DFT results

ScZr2Zn in P4mm
functional: DFT (r2SCAN)
Sc 3d PDOS at EF (states/eV/Sc atom): 0.99
Zr 4d PDOS at EF (states/eV/Zr atom): 0.95
Zn 3d PDOS at EF (states/eV/Zn atom): 0.016

LaYCo₂Ge₂C in Cm, No. 8
functional: DFT (r2SCAN)
La 5d PDOS at EF (states/eV/La atom): 0.49
La 4f PDOS at EF (states/eV/La atom): 0.075
Y 4d PDOS at EF (states/eV/Y atom): 0.49
Co 3d PDOS at EF (states/eV/Co atom): 0.70
Ge 4s PDOS at EF (states/eV/Ge atom): 0.019
Ge 4p PDOS at EF (states/eV/Ge atom): 0.26

Li₄SrYb₂P₄ in Immm, No. 71
functional: DFT (r2SCAN)
Sr 4d PDOS at EF (states/eV/Sr atom): 0.19
Yb 5d PDOS at EF (states/eV/Yb atom): 0.040
Yb 4f PDOS at EF (states/eV/Yb atom): 2.52
P 3p PDOS at EF (states/eV/P atom): 0.066

Zr3Rh4In in Pmma
functional: DFT (r2SCAN)
Zr 4d PDOS at EF (states/eV/Zr atom): 0.68
Rh 4d PDOS at EF (states/eV/Rh atom): 0.57
In 5s PDOS at EF (states/eV/In atom): 0.043
In 5p PDOS at EF (states/eV/In atom): 0.31

Zr₂S in Pnma, No. 62
functional: DFT (r2SCAN)
Zr 4d PDOS at EF (states/eV/Zr atom): 0.76
S 3p PDOS at EF (states/eV/S atom): 0.057

SrPt₃Zn₂ in P6/mmm, No. 191
functional: DFT (r2SCAN)
Sr 4d PDOS at EF (states/eV/Sr atom): 0.32
Pt 5d PDOS at EF (states/eV/Pt atom): 0.24
Zn 3d PDOS at EF (states/eV/Zn atom): 0.010

ScPd2AgGa2 in P-3m1
functional: DFT (r2SCAN)
Sc 3d PDOS at EF (states/eV/Sc atom): 0.78
Pd 4d PDOS at EF (states/eV/Pd atom): 0.23
Ag 4d PDOS at EF (states/eV/Ag atom): 0.086
Ga 4s PDOS at EF (states/eV/Ga atom): 0.072
Ga 4p PDOS at EF (states/eV/Ga atom): 0.40

Zr₆CuO in P1̄, No. 2
functional: DFT (r2SCAN)
Zr 4d PDOS at EF (states/eV/Zr atom): 0.83
Cu 3d PDOS at EF (states/eV/Cu atom): 0.18
O 2p PDOS at EF (states/eV/O atom): 0.039

La₂ScIr₄Ga₃ in P4̄m2, No. 115
functional: DFT (r2SCAN)
La 5d PDOS at EF (states/eV/La atom): 0.61
La 4f PDOS at EF (states/eV/La atom): 0.073
Sc 3d PDOS at EF (states/eV/Sc atom): 0.73
Ir 5d PDOS at EF (states/eV/Ir atom): 0.34
Ga 4s PDOS at EF (states/eV/Ga atom): 0.059
Ga 4p PDOS at EF (states/eV/Ga atom): 0.37

ScIr₄Al₃ in P4/mmm, No. 123
functional: DFT (r2SCAN)
Sc 3d PDOS at EF (states/eV/Sc atom): 0.12
Ir 5d PDOS at EF (states/eV/Ir atom): 0.25
Al 3p PDOS at EF (states/eV/Al atom): 0.055

YCu₂Sb₂ in Cmcm, No. 63
functional: DFT (r2SCAN)
Y 4d PDOS at EF (states/eV/Y atom): 0.31
Cu 3d PDOS at EF (states/eV/Cu atom): 0.064
Sb 5s PDOS at EF (states/eV/Sb atom): 0.026
Sb 5p PDOS at EF (states/eV/Sb atom): 0.22

Ag2ScZr2S6 in P-31m
functional: DFT (r2SCAN)
Ag 4d PDOS at EF (states/eV/Ag atom): 0.050
Sc 3d PDOS at EF (states/eV/Sc atom): 0.62
Zr 4d PDOS at EF (states/eV/Zr atom): 1.03
S 3p PDOS at EF (states/eV/S atom): 0.11

Pd₆Cu₅Al in Cmmm, No. 65
functional: DFT (r2SCAN)
Pd 4d PDOS at EF (states/eV/Pd atom): 0.14
Cu 3d PDOS at EF (states/eV/Cu atom): 0.14
Al 3p PDOS at EF (states/eV/Al atom): 0.27

Zr₂Au₃ in P4/nmm, No. 129
functional: DFT (r2SCAN)
Zr 4d PDOS at EF (states/eV/Zr atom): 0.70
Au 5d PDOS at EF (states/eV/Au atom): 0.064

NiPt₄Cu in P4/mmm, No. 123
functional: DFT (r2SCAN)
Ni 3d PDOS at EF (states/eV/Ni atom): 0.70
Pt 5d PDOS at EF (states/eV/Pt atom): 0.62
Cu 3d PDOS at EF (states/eV/Cu atom): 0.31

CeAmPo₆ in Amm2, No. 38
functional: r2SCAN+rVV10
Ce 5d PDOS at EF (states/eV/Ce atom): 0.10
Ce 4f PDOS at EF (states/eV/Ce atom): 1.21
Am 6d PDOS at EF (states/eV/Am atom): 0.14
Am 5f PDOS at EF (states/eV/Am atom): 1.23
Po 6p PDOS at EF (states/eV/Po atom): 0.35

LaYTe₆ in Amm2, No. 38
functional: r2SCAN+rVV10
La 5d PDOS at EF (states/eV/La atom): 0.029
La 4f PDOS at EF (states/eV/La atom): 0.027
Y 4d PDOS at EF (states/eV/Y atom): 0.036
Te 5s PDOS at EF (states/eV/Te atom): 0.016
Te 5p PDOS at EF (states/eV/Te atom): 0.23

FeCoRhPt in I4̄m2, No. 119
functional: DFT (r2SCAN)
Fe 3d PDOS at EF (states/eV/Fe atom): 0.47
Co 3d PDOS at EF (states/eV/Co atom): 0.81
Rh 4d PDOS at EF (states/eV/Rh atom): 0.43
Pt 5d PDOS at EF (states/eV/Pt atom): 0.24

La2Rh3IrGa4 in P-4m2
functional: DFT (r2SCAN)
La 5d PDOS at EF (states/eV/La atom): 0.50
La 4f PDOS at EF (states/eV/La atom): 0.068
Rh 4d PDOS at EF (states/eV/Rh atom): 0.39
Ir 5d PDOS at EF (states/eV/Ir atom): 0.19
Ga 4s PDOS at EF (states/eV/Ga atom): 0.053
Ga 4p PDOS at EF (states/eV/Ga atom): 0.34

BiSb₇ in Pm, No. 6
functional: r2SCAN+rVV10
Bi 6s PDOS at EF (states/eV/Bi atom): 0.012
Bi 6p PDOS at EF (states/eV/Bi atom): 0.067
Sb 5s PDOS at EF (states/eV/Sb atom): 0.011
Sb 5p PDOS at EF (states/eV/Sb atom): 0.047

Ni3RhGa4 in R3
functional: DFT (r2SCAN)
Ni 3d PDOS at EF (states/eV/Ni atom): 0.69
Rh 4d PDOS at EF (states/eV/Rh atom): 0.61
Ga 4s PDOS at EF (states/eV/Ga atom): 0.082
Ga 4p PDOS at EF (states/eV/Ga atom): 0.33

RhIr2Zn3Ga3 in P-62m
functional: DFT (r2SCAN)
Rh 4d PDOS at EF (states/eV/Rh atom): 0.39
Ir 5d PDOS at EF (states/eV/Ir atom): 0.45
Zn 3d PDOS at EF (states/eV/Zn atom): 0.016
Ga 4s PDOS at EF (states/eV/Ga atom): 0.074
Ga 4p PDOS at EF (states/eV/Ga atom): 0.38

BaAu₁₁Sn in C2/m, No. 12
functional: DFT (r2SCAN)
Ba 5d PDOS at EF (states/eV/Ba atom): 0.33
Au 5d PDOS at EF (states/eV/Au atom): 0.066
Sn 5s PDOS at EF (states/eV/Sn atom): 0.078
Sn 5p PDOS at EF (states/eV/Sn atom): 0.40

TaCoIr in C2/m, No. 12
functional: DFT (r2SCAN)
Ta 5d PDOS at EF (states/eV/Ta atom): 0.43
Co 3d PDOS at EF (states/eV/Co atom): 0.47
Ir 5d PDOS at EF (states/eV/Ir atom): 0.22

HfZrSnC in P6₃mc, No. 186
functional: DFT (r2SCAN)
Hf 5d PDOS at EF (states/eV/Hf atom): 0.50
Zr 4d PDOS at EF (states/eV/Zr atom): 0.64
Sn 5s PDOS at EF (states/eV/Sn atom): 0.023
Sn 5p PDOS at EF (states/eV/Sn atom): 0.23
C 2p PDOS at EF (states/eV/C atom): 0.064

La₃GeTe₂ in Immm, No. 71
functional: r2SCAN+rVV10
La 5d PDOS at EF (states/eV/La atom): 0.53
La 4f PDOS at EF (states/eV/La atom): 0.083
Ge 4s PDOS at EF (states/eV/Ge atom): 0.002
Ge 4p PDOS at EF (states/eV/Ge atom): 0.13
Te 5s PDOS at EF (states/eV/Te atom): 0.002
Te 5p PDOS at EF (states/eV/Te atom): 0.054

EuMgZn in P-62m
functional: DFT (r2SCAN)
Eu 5d PDOS at EF (states/eV/Eu atom): 1.19
Eu 4f PDOS at EF (states/eV/Eu atom): 0.64
Zn 3d PDOS at EF (states/eV/Zn atom): 0.008

ScTiGa in P4/nmm
functional: DFT (r2SCAN)
Sc 3d PDOS at EF (states/eV/Sc atom): 0.64
Ti 3d PDOS at EF (states/eV/Ti atom): 0.77
Ga 4s PDOS at EF (states/eV/Ga atom): 0.012
Ga 4p PDOS at EF (states/eV/Ga atom): 0.27

Sr₂PtBiN in P4/mmm, No. 123
functional: r2SCAN+rVV10
Sr 4d PDOS at EF (states/eV/Sr atom): 0.099
Pt 5d PDOS at EF (states/eV/Pt atom): 0.33
Bi 6s PDOS at EF (states/eV/Bi atom): 0.011
Bi 6p PDOS at EF (states/eV/Bi atom): 0.37
N 2p PDOS at EF (states/eV/N atom): 0.32

CaNiSi2 in P63/mmc
functional: DFT (r2SCAN)
Ca 3d PDOS at EF (states/eV/Ca atom): 0.28
Ni 3d PDOS at EF (states/eV/Ni atom): 0.26
Si 3p PDOS at EF (states/eV/Si atom): 0.26

Ir₂Ga₉ in P2₁/c, No. 14
functional: DFT (r2SCAN)
Ir 5d PDOS at EF (states/eV/Ir atom): 0.18
Ga 4s PDOS at EF (states/eV/Ga atom): 0.043
Ga 4p PDOS at EF (states/eV/Ga atom): 0.16

Cr₂Ni₉Sn in P4/mmm, No. 123
functional: DFT (r2SCAN)
Cr 3d PDOS at EF (states/eV/Cr atom): 1.28
Ni 3d PDOS at EF (states/eV/Ni atom): 0.93
Sn 5s PDOS at EF (states/eV/Sn atom): 0.032
Sn 5p PDOS at EF (states/eV/Sn atom): 0.19